Calculated properties

According to r2SCAN, the (0001) surface plane of Ca7Ni13 (space group P-6m2) has a work function of 3.2 eV.
According to r2SCAN, the (102) surface of Fe2CoCu (space group P4/mmm) has a work function of 4.7 eV.
According to r2SCAN, the (013) surface of MnCo (space group Imma) has a work function of 4.1 eV.
According to PBEsol, the (100) surface plane of cubic GaV4S8 has a work function of 5.2 eV.